Computed values

GGA-PBEsol predicts that AuCu4In in P3m1 (remark: doubtful) has a DOS within ~0.2 eV of EF of 0.278 states/eV per atom. OFR2 predicts that cubic RuNb3 in Fm-3m has a DOS within ~0.2 eV of EF of 0.570 states/eV per atom and a mean Fermi velocity ⟨vF⟩ of 5.373 10⁵ m/s.